First-principles data

formula; method; remark; result
WC-type MoP(10-10) contact on cubic Rb2PbCl6(100); r2SCAN+rVV10 with HSE06 band edges; this method failed a lab check: a barrier's change between two metals on one substrate; "n-type SBH 0.41 eV; p-type SBH 1.86 eV"
Nb(110) on La2O3(0001) (A-type sesquioxide structure); r2SCAN+rVV10 with HSE06 band edges; -; n-type SBH 1.04 eV
ZrB2 on top of AlN(000-1); r2SCAN with HSE06 band edges; this method failed its lab check; "n-type SBH 0.17 eV; p-type SBH 5.44 eV"
Au(001) on top of LiTaO3(10−10) (lithium niobate type); r2SCAN+rVV10 with HSE06 band edges; -; n-type SBH 2.14 eV
Au(001) on top of Pb-ended PbTiO3(100) (tetragonal perovskite type); r2SCAN+rVV10 with HSE06 band edges; -; n-type SBH 1.97 eV
PdBi2 on AlGaN2(0001); r2SCAN with HSE06 band edges; this method failed its lab check; "n-type SBH 1.30 eV; p-type SBH 2.88 eV"
AuAl2(111) contact to ML phosphorene; r2SCAN+rVV10 with HSE06 band edges; "the sheet didn't stay whole; this method failed a lab check: a barrier's change between two contacts, against spectra"; "n-type SBH 0.448 eV; p-type SBH 1.069 eV"
1T-TaSe2 contact to ML SnS2; r2SCAN+rVV10 with HSE06 band edges; this method failed a lab check: a barrier's change between two contacts, against spectra; "n-type SBH 0.297 eV; p-type SBH 2.167 eV"